First-principles data

Calculations on orthorhombic Al1 Ca1 Ge2 Sr2 (Ibam) with DFT (r2SCAN) yield an average QTAIM atomic volume of Sr of 24.3 Å³, an average QTAIM atomic volume of Ca of 16.8 Å³, an average QTAIM atomic volume of Al of 12.8 Å³ and an average QTAIM atomic volume of Ge of 48.1 Å³.

With r²SCAN+U, we obtain for trigonal Cr1 Mo2 O8 Rb1 (P-3m1) an average QTAIM atomic volume of Rb of 25.4 Å³, an average QTAIM atomic volume of Cr of 7.5 Å³, an average QTAIM atomic volume of Mo of 11.5 Å³ and an average QTAIM atomic volume of O of 17.7 Å³.

With r²SCAN+rVV10, we obtain for C15H14FeO4 (Cc) an average QTAIM atomic volume of Fe of 10.3 Å³, an average QTAIM atomic volume of H of 6.4 Å³, an average QTAIM atomic volume of C of 9.1 Å³ and an average QTAIM atomic volume of O of 15.9 Å³.

Calculations on Ba3Al2Bi4 (C2/c) with r²SCAN+rVV10 yield an average QTAIM atomic volume of Ba of 31.5 Å³, an average QTAIM atomic volume of Al of 13.9 Å³ and an average QTAIM atomic volume of Bi of 54.4 Å³.